Computed values

According to r2SCAN, MoUC2 in Pnma has a U 6d PDOS at EF (states/eV/U atom) of 0.15, a U 5f PDOS at EF (states/eV/U atom) of 1.56, a Mo 4d PDOS at EF (states/eV/Mo atom) of 0.49 and a C 2p PDOS at EF (states/eV/C atom) of 0.099.
At the r2SCAN level, LiK2AsO4 in C2/m shows an average net Bader charge per K atom of 0.86 e, an average net Bader charge per Li atom of 0.90 e, an average net Bader charge per As atom of 2.77 e and an average net Bader charge per O atom of -1.34 e.
At the r2SCAN level, ULa2N4 in Pbam shows an elastic constant C11 of 266 GPa, an elastic constant C12 of 118 GPa, an elastic constant C13 of 87.3 GPa, an elastic constant C22 of 210 GPa, an elastic constant C23 of 114 GPa and an elastic constant C33 of 265 GPa.
At the HSE06 level, C3H7MnNO7 in P2_12_12_1 shows a maximum absolute site-projected moment within Mn spheres of 4.25 Bohr magnetons.
At the r2SCAN level, K3Ag4F12 in Im-3 shows a ⟨V_Bader⟩(K) of 19.4 Å^3, a ⟨V_Bader⟩(Ag) of 13.8 Å^3 and a ⟨V_Bader⟩(F) of 14.8 Å^3.
According to r²SCAN+U+rVV10, TiMgKBr6 in Cc has a minimum titanium–bromine bond distance d_min of 2.59 Å, a minimum magnesium–bromine bond distance d_min of 2.64 Å and a minimum potassium–bromine bond distance d_min of 3.21 Å.
At the r²SCAN+rVV10 level, Tl2S5 in P212121 shows a convex hull distance ΔE_hull of 0.0 meV atom⁻¹, a crystal binding energy relative to isolated atoms of 3.07 eV atom⁻¹, a crystallographic density Dx of 5.25 g/cm³ and a DFT+SOC formation energy of -0.158 eV atom⁻¹. In experiments on it, the density is 5.19 g/cm³ (orthorhombic).
According to r²SCAN+U, Rb2AgCu2F7 in I4/mmm has an electric field gradient Vzz at Rb of -0.77 ×10²¹ V/m², an EFG asymmetry parameter η at the Rb site of 0.00, an absolute value of the nuclear quadrupole coupling constant of rubidium of 2.49 MHz, a frequency of the uppermost Rb NQR line of 1.24 MHz, an electric field gradient Vzz at Ag of 0.40 ×10²¹ V/m² and an EFG asymmetry parameter η at the Ag site of 0.00.
At the r2SCAN level, ZrBa3F10 in Cmcm shows a ΔEf of -4.2 eV atom⁻¹.
According to r²SCAN+rVV10, ZnPb2O2Br2 in C2/m has an average net Bader charge per Pb atom of 1.31 e, an average net Bader charge per Zn atom of 1.21 e, an average net Bader charge per O atom of -1.24 e and an average net Bader charge per Br atom of -0.68 e.
At the r2SCAN level, InNi3Ge2 in P6/mmm shows a spectral width of the hyperbolic regime of 0.00 eV and an average imaginary part of the interband relative permittivity (800–2500 nm) of 35.
According to r2SCAN, Au8Y in I4/mmm has a n(Y 4d) per atom summed over filled states of 2.2, an occupied Y 4d band center relative to the Fermi level of -3.85 eV, a n(Au 5d) per atom summed over filled states of 9.7 and an occupied Au 5d band center relative to the Fermi level of -4.55 eV.